According to HSE06, Hf on In's site next to Zn on Ga's site in InGaZnO4 (P2/m) (with its cations ordered, in its lowest form at each charge) (remark: the supercell may bias an open shell's anisotropy; not checked against measurements) has a slope of the formation energy with tensile biaxial strain in the (001) plane (charge +1, Fermi level at the valence band top) of 16 meV/% and a slope of the formation energy with tensile strain under uniaxial stress along [100] (charge +1, Fermi level at the valence band top) of -13 meV/%.
At the B2GP-PLYP-D3(BJ)//ωB97X-D3(BJ) level, the gas-phase ion-pair formation e⁻ + AsMe2Ph → AsMe2⁺ + Ph⁻ + e⁻ (remark: not checked against measurements) shows a thermochemical threshold energy at 0 K of 10.04 eV.
At the r2SCAN+rVV10 level, the reaction O-[C6H15Si]* + MoCl5 → O-MoCl4* + [C6H15Si]Cl at a full inhibitor layer of (tert-butyl)(dimethylamino)dimethylsilane (bound by SiMe2(tBu)(NMe2) + H* → SiC6H15* + C2H7N; 2.1 per nm²) on amorphous SiO₂ with 4.1 OH/nm² (cell footprint 1.45 nm²) (remark: not checked against measurements; one patch of a glass that a learned potential made; the slab has a lower form) shows a reaction energy (from the separated reactants to the adsorbed products) of 1.21 eV and a reaction energy (from the separated reactants to the separated products) of 0.14 eV.
According to r2SCAN on r2SCAN+rVV10 geometries, a surface F atom (bonded to 2 Al; 0.2 Å above the adsorbate-free surface's top heavy atom) beside intact adsorbed SiF4 on amorphous Al₂O₃ bearing 7.2 fluorine atoms per square nanometer (θ = 0.90 nm⁻²) (remark: one small patch, and a learned potential made the glass; the surface is metastable, as it has a lower form; at best metastable, as a reacted form is lower; a bond of the surface opens) has a Bader charge of F (ground state) of -0.87 e and a Bader charge of F (with the core hole, counting its charge) of -0.03 e.
At the PBEsol on r2SCAN+rVV10 geometries level, a short-circuited Mo(110)/Hf₀.₅Zr₀.₅O₂(001)/Mo(110) capacitor with a polar Pca2_1 film (8 cation planes thick, ordered alloy, bcc Mo strained to fit the film, abrupt single-domain model, polarization counted from cubic fluorite, with Al in place of all the outermost cations and 1/2 O removed for each outermost cation at its top interface) (remark: not checked against measurements) shows a difference between the polarities in the two interfaces' mean electron barrier (polarized up minus down) of -0.77 eV and an energy difference between the polarities (polarized up minus down) of -0.42 J/m².
At the HSE06 level, the N–vacancy pair in silicon (Si) (total magnetic moment 0 μB for q = +1 and 1 μB for q = 0) (remark: from an extrapolated curve; such barriers missed their lab check, and real ones can be far lower) shows a classical capture barrier from the configuration-coordinate curves (hole capture at charge 0) of 0.01 eV.
According to r2SCAN + spin-orbit coupling, the Ca-Pd-In compound CaPdIn₂ (No. 63) (structure optimized with r2SCAN, axes chosen so that b > c > a) has a ballistic conductance per area (across the (111) plane) of 0.476 ×10¹⁵ S/m².
At the r2SCAN on r2SCAN+rVV10 geometries level, the reaction Si-CH3 + HBr → Si-Br + CH4 of one molecule with one Si-CH3 bond in OSG (SiCOH) with two methyl groups per three Si atoms (modeled as Si₂₇C₁₈O₄₅H₅₄) (one bond selected for low E_TS, r = 1.83 Å, θ(Si–C–X) = 110°/110°/113°, nearest neighbors of attacked Si: 3 O and 1 C, of leaving C: 3 H and 1 Si) (remark: not checked against measurements; the glass is a bond-switching model) shows an energy of the molecule beside the bond before it reacts (relative to the free gas and the empty glass) of -0.08 eV.
At the RPBE-D3//r2SCAN+rVV10 level, MeSO3H adsorbed on hydroxylated monoclinic HfO2(-111), with 2.3 terminal OH and 2.3 bridging OH per nm² (adsorbed without dissociation, 0.76/nm²) (remark: not checked against measurements; at best metastable, as a reacted form is lower in r2SCAN+rVV10) shows an adsorption energy (negative if bound) of -0.98 eV.
According to r2SCAN-D4/SMD//B3LYP-D4 with no outer waters, [Sb(OH)₃](aq) + NH₃ ⇌ [Sb(NH₃)(OH)₃](aq) (remark: not checked against measurements, and ωB97M-V/SMD's mean absolute error on binding constants is 8.1 log units) has a log10 of the equilibrium constant at 25 °C of -1.4.
At the ωB97M-V//ωB97X-D3(BJ) level, the fragmentation of YS into yttrium and sulfur atoms in the vapor phase (remark: not checked against measurements; an atom's spin-orbit lowering may be too small) shows a bond dissociation energy at 0 K of 5.13 eV.
At the DD-r2SCAN level, interstitial Pt in β-Si3N4 (P63/m) (net spin 0 μB at charge 0 and 1 μB at charge -1) (remark: one charge is never the lowest (negative U); such values missed their lab check) shows a relaxation energy (charge 0, from the geometry of charge -1) of 1.07 eV, a Huang Rhys factor (charge 0, from the geometry of charge -1) of 19, an effective phonon energy (charge 0, along the 0/-1 configuration coordinate) of 51 meV, a relaxation energy (charge -1, from the geometry of charge 0) of 1.11 eV, a Huang Rhys factor (charge -1, from the geometry of charge 0) of 19 and an effective phonon energy (charge -1, along the 0/-1 configuration coordinate) of 51 meV.
At the PBEsol on HSE06 geometries level, a gallium–arsenic divacancy in gallium arsenide (GaAs) (charge -1, spin 1/2, about Cs symmetry, nucleus: Ga with 3 As at 2.40 to 2.41 Å, 4.24 Å from the atom with the most spin, mean of 2 alike) (remark: this charge is never the stable one; the isotropic part lacks core polarization) shows an isotropic ⁶⁹Ga hyperfine coupling a of 21.9 MHz and an axial ⁶⁹Ga hyperfine coupling b (A∥ = a + 2b) of 16.9 MHz.
According to LAK + Landauer transport, the Ti-decorated Σ9 (221)[1-10] symmetric tilt grain boundary in fcc Cu (substituted for Cu, areal solute concentration 5.21 atoms/nm²) (remark: the same calculation in r2SCAN missed its lab check on pure metals' clean boundaries; the solute changed the boundary's structure; may not be converged) has a specific resistance added to the clean boundary's of 0.321 fΩ m², a specific resistance of 0.576 fΩ m², a mean electron reflection probability of 39.6 % and a Landauer conductance per area of 0.6881 ×10¹⁵ S/m².
At the PBEsol on HSE06 geometries level, Fe incorporated on the In sublattice in bixbyite indium oxide (No. 206) (charge 0, spin 5/2, on the In site with 6 O at a mean 2.19 Å, about C2 symmetry, nucleus: Fe with 6 O at 2.02 to 2.16 Å, part of the defect and with the most spin) shows a net spin on the atom (in its Voronoi cell) of 4.054 electrons.
According to transition-state theory on ωB97M-V//r2SCAN+rVV10, the reaction SiHCl3(g) → SiCl3* + H* (dissociative adsorption) at two neighbouring top atoms (bare Si and bare Si) on otherwise H-terminated 4H-SiC(0001) (cell cross-section 0.98 nm² parallel to the surface) (remark: r2SCAN+rVV10 missed its lab check on barriers; a barrierless path may exist; a spin crossing wasn't calculated; its electronic state is in doubt) has a log10 of the rate of crossing the barrier in s⁻¹ (from the gas at 1 Torr, per free site, 1100 °C) of 2.9, a log10 of the rate of crossing the barrier in s⁻¹ (from the gas at 1 Torr, per free site, 1350 °C) of 2.9, a log10 of the rate of crossing the barrier in s⁻¹ (from the gas at 1 Torr, per free site, 1600 °C) of 2.9 and a log10 of the rate constant of crossing the barrier in s⁻¹ (from the adsorbed state, 1100 °C) of 12.2.
At the r2SCAN level, an In atom (with a share of the trapped electrons; neighbours O at 2.22, 2.27, 2.29, 2.31 and 2.31 Å; nearest metal Zn at 2.68 Å; 4.77 Å from the defect) at interstitial H (charge -1; as a hydroxyl; nearest metals Zn at 2.4 Å, Zn at 2.4 Å, In at 2.7 Å, In at 2.7 Å and Ga at 2.7 Å) in amorphous mixed oxide of indium, gallium and zinc in the atomic proportions 5:1:3 (remark: not checked against measurements; a learned potential made the glass; it may ionize in a larger cell; metals trap two of the electrons, and in HSE06 such forms are almost never as stable as charge +1; without the cell's charged background, about 0.2 eV higher per unit of positive charge; with the core hole its sign may differ) shows an initial-state In 1s binding-energy shift (relative to its element's mean in the defect-free film) of 0.25 eV and an initial-state In 1s binding-energy shift (relative to the same atom without the defect) of -0.70 eV.
According to B2GP-PLYP-D3(BJ)//ωB97X-D3(BJ), the gas-phase dissociation Et2O → CH3CH2OCH2CH2 + H (parent molecule: diethyl ether) (remark: not checked against measurements) has a bond dissociation energy at 0 K of 4.24 eV.
At the transition-state theory with Eckart tunneling on PW6B95-D3(BJ)//ωB97X-D3(BJ) level, the gas-phase protolysis NbF5 + H2O2 → Nb(OOH)F4 + HF (remark: the same calculation in ωB97M-V missed its lab check on rates) shows a log10 of the rate constant in cm³ molecule⁻¹ s⁻¹ (100 °C, high-pressure limit) of -17.7, a log10 of the rate constant in cm³ molecule⁻¹ s⁻¹ (200 °C, high-pressure limit) of -16.9, a log10 of the rate constant in cm³ molecule⁻¹ s⁻¹ (300 °C, high-pressure limit) of -16.3 and a log10 of the rate constant in cm³ molecule⁻¹ s⁻¹ (400 °C, high-pressure limit) of -15.9.
At the rev-vdW-DF2 level, adsorbed atomic Pt on Si-terminated PtSi(011) (cell with b < a < c) shows a net Bader charge on the adsorbate of -0.84 e, a work function change on adsorption (one adsorbate per 1.58 nm²) of -0.03 eV and a highest harmonic wavenumber of the adsorbate of 137 cm-1.
At the LDA level, an AbbA BaC-stacked antiparallel heterobilayer of CdBr₂ on InSe (stacking sequence read from the bottom up, capital letters denote anions, lattice-matched by strain) (remark: not checked against measurements) shows an interlayer spacing between the facing atomic planes of 3.007 Å, an electrostatic potential step (vacuum above minus below) of 81.3 mV, an interlayer shear mode of rigid layers of 13.0 cm-1 and an interlayer breathing mode of rigid layers of 26.0 cm-1.
At the HSE06//r2SCAN+rVV10 level, the removal of one surface atom as PH3(g) on initially bare InP(110), after adsorbing 8.2 H per nm² (1.47 nm² cell) (remark: not checked against measurements; an upper bound) shows a removal energy (at the easiest site found, with any ligands taken from the surface) of 1.34 eV.
At the harmonic transition-state theory on optB88-vdW//rev-vdW-DF2 level, the reaction Ta(N(CH3)2)3N* → Ta(N(CH3)2)3* + N* on N-terminated ε-TaN(10-11) (remark: the same calculation in rev-vdW-DF2 missed its lab check on barriers; a lower path, on which other bonds change too, may exist) shows a log10 of the forward rate constant in s⁻¹ (200 °C) of -9.9, a log10 of the forward rate constant in s⁻¹ (300 °C) of -6.0, a log10 of the forward rate constant in s⁻¹ (400 °C) of -3.3 and a log10 of the backward rate constant in s⁻¹ (300 °C, per site at unit coverages) of 1.2.
At the ωB97M-V//ωB97X-D3(BJ) level, dissociative electron attachment to gas-phase SiClBr₂I yielding I⁻ and SiClBr₂ (remark: not checked against measurements) shows a thermochemical threshold energy at 0 K of 0.06 eV.
According to ωB97M-V//ωB97X-D3(BJ), the gas-phase dissociative ionization e⁻ + SiHMe2 → SiMe2⁺ + H + 2 e⁻ (remark: not checked against measurements) has a thermochemical threshold energy at 0 K of 10.42 eV.
According to B2GP-PLYP-D3(BJ)//ωB97X-D3(BJ), the gas-phase dissociation SrBr2 → SrBr + Br (remark: not checked against measurements) has a bond dissociation energy at 0 K of 4.22 eV.
According to ωB97M-V/C-PCM//B3LYP-D4, the aqueous cleavage of the Si-O bond of SiF3-OSiF3 (a cluster model of SiO2) by HF with H3O⁺ (3 further explicit waters, etchant at 1 mol/L, its parts already together, associative path) (remark: this method missed its lab check) has a Gibbs energy of the product complex relative to the separated reactants (25 °C) of 56.9 kJ/mol.
At the HISS level, a Ge dangling bond (backed by two Ge and one O) near the interface of Al2O3 on Ge(001) (0.3 Å into the Ge from interface 2, the lower (001) face of Ge against Al2O3, total charge +1, reaction: Ge-H → bare Ge + H in a nearby bond) (remark: one path at one site in one model; a carrier stays in the bands, so the reacting atoms have another charge; not checked against measurements) shows a reaction energy (final less initial state) of 1.73 eV.
According to harmonic transition-state theory on rev-vdW-DF2, H₂O* + I* → HI* + OH* on Mo(321) (remark: this method missed its lab check on barriers) has a log10 of the forward rate constant in s⁻¹ (200 °C, per site at unit coverages) of 3.8, a log10 of the forward rate constant in s⁻¹ (300 °C, per site at unit coverages) of 5.2, a log10 of the forward rate constant in s⁻¹ (400 °C, per site at unit coverages) of 6.2 and a log10 of the backward rate constant in s⁻¹ (300 °C, per site at unit coverages) of 11.2.
According to ωB97M-V//ωB97X-D3(BJ), gaseous SiH3OO (name: silylperoxyl radical) (remark: not checked against measurements) has a vertical ionization energy of 10.59 eV, a vertical electron affinity of 1.12 eV, an adiabatic electron affinity (the anion is rearranged) of 2.59 eV and an anion vertical detachment energy (the anion is rearranged) of 3.89 eV.
At the ωB97M-V//PBE0-D3(BJ) level, the gas-phase reaction TiI2 → TiI + I (remark: unsure, as CCSD(T) disagrees) shows a bond dissociation enthalpy at 298 K of 333.9 kJ/mol, a Gibbs energy of reaction at 298 K and 1 bar of 298 kJ/mol, a Gibbs energy of reaction at 500 K and 1 bar of 272 kJ/mol and a Gibbs energy of reaction at 700 K and 1 bar of 246 kJ/mol.
At the rev-vdW-DF2 level, Cu in place of one Mo atom 4.1 Å below the Si-terminated Mo3Si(110) surface shows a height of Cu above the clean surface's top atoms of -4.13 Å, a displacement of Cu from the lattice site of 0.07 Å, a distance from Cu to the nearest Mo of 2.47 Å, a distance from Cu to the nearest Si of 2.66 Å, a Bader charge of Cu of -0.10 e and a largest displacement of a host atom of 0.06 Å.